formula & symmetry & method & mean Bader charge (Cs) [e] & mean Bader charge (Nb) [e] & mean Bader charge (I) [e] & mean Bader charge (Br) [e] \\
\hline
Cs2NbIBr5 & I4mm & r²SCAN+rVV10 & 0.85 & 1.93 & -0.55 & -0.62 \\